| formula | symmetry | case | theory | result |
|---|---|---|---|---|
| La2AlIn3Te6 | Cm, monoclinic | - | GGA-PBEsol | mean bond length at the La site for 6-fold coordination 3.208 angstrom; mean bond length at the Al site for 6-fold coordination 2.854 angstrom |
| SrLa2S2F4 | I4/mmm | +0.5% biaxial strain in the (001) plane | rMGGAC | computed electronic band gap 2.47 eV |